DFT results

At the HSE level, WCo$_2$Pt (100) (space group I-4m2) (thickness t = 5.5 Å) shows a calculated band gap of 0.00 eV.
According to DFT-LDA, Ba$_2$CdP$_2$ (space group Cmc2$_1$) has a calculated band gap of 0.58 eV.
At the GGA-PBEsol level, Y$_8$Si$_3$Ge$_5$O$_{28}$ (space group P1) shows a calculated band gap of 4.20 eV.
According to HSEsol, TaFeTe$_2$ (space group P3m1) has a calculated band gap of 0.00 eV.
At the DFT-LDA level, W$_2$Mo (100) (space group I4/mmm) (thickness t = 11.0 Å) shows a calculated band gap of 0.00 eV.
As measured, bulk LuPO4 (I41/amd) has a band gap of 8.3 eV. According to HSE, scheelite-type LuPO$_4$ (001) (thickness t = 8.2 Å) has a calculated band gap of 6.63 eV.
In experiments on bulk PbSnS2 (Pnma), the optical gap is 1.05 eV. At the HSE level, PbSnS$_2$ (100) (space group Pmmn) (thickness t = 4.1 Å) shows a calculated band gap of 2.15 eV.
According to HSE06+D3(BJ), SbSeCl (space group P2$_1$/m) has a calculated band gap of 1.37 eV.
At the GGA-PBEsol level, Ag4Cu (space group C2/c) shows a calculated band gap of 0.00 eV.
At the HSE level, KIrS$_2$ (space group P-3m1) shows a calculated band gap of 2.39 eV.
At the HSE level, the tetragonal AlGaSrSe₄ (101) surface (space group P4/nbm) (t_film = 12.0 Å) shows a calculated band gap of 2.86 eV.
According to HISS, dhcp FeH (11-20) (thickness t = 5.2 Å) has a calculated band gap of 0.00 eV.